{"formula": "hydroxylated (1̄11) surface of monoclinic ZrO₂ with 4.5 bridging OH groups per nm²", "case": "surface Zr atom (bonded to 6 O, and to C of the adsorbate; 1.2 Å below the adsorbate-free surface's top heavy atom) beside intact adsorbed 1,3-dimethylimidazol-2-ylidene, at a coverage of 0.75/nm²", "xc": "PBEsol ΔSCF on r2SCAN+rVV10 geometries", "remark": "its lab check passed, but had no case like this; its calibration, in a metal, may not carry over; a bond of the surface opens; less sure for a transition metal in a compound", "Zr 3d5/2 core ionization energy (relative to the vacuum level of the surface with no adsorbate, calibrated using one experimental peak) [eV]": 185.89}